First-principles data

When Ca impurity in pentatitanium trisilicide (Ti5Si3) (P63/mcm) (chemical potentials bounded by the elemental phases or spontaneous vacancy formation, competing compounds not considered) is calculated with optB86b-vdW on r2SCAN geometries (remark: the same calculation in r2SCAN missed its lab check; this route is in doubt), the equilibrium activation energy Q for diffusion via Ti vacancies in the Ti-rich limit, measured from its lowest-energy site is 5.46 eV and the activation energy for Ti-vacancy-mediated diffusion at equilibrium under Si-rich conditions, referenced to the most stable site is 4.22 eV. We ran optB86b-vdW on r2SCAN geometries on La impurity in TiRu (Pm-3m) (chemical potentials bounded by the elemental phases or spontaneous vacancy formation, competing compounds not considered) (remark: the same calculation in r2SCAN missed its lab check; this route is in doubt) and found that its activation energy for Ti-vacancy-mediated diffusion at equilibrium under Ru-rich conditions, referenced to the most stable site is 4.04 eV and its equilibrium activation energy Q for diffusion via Ti vacancies in the Ti-rich limit, measured from its lowest-energy site is 5.57 eV.